Calculated properties

Calculations on C9H9ClN2O2 (P-1) with rVV10 yield a hole mass (harmonic mean over directions) of 2.873 m_e.